DFT results

Within MACE-MPA-0 (machine-learned potential), Bi2RuFeO6 (C2/m) (at 3 GPa) is found to have a volume of 13 Å³/atom.
GaB4N5 (R3m) (-1% biaxial strain in the (10-10) plane) was studied in DFT-PBEsol, where its volume equals 7 Å³/atom.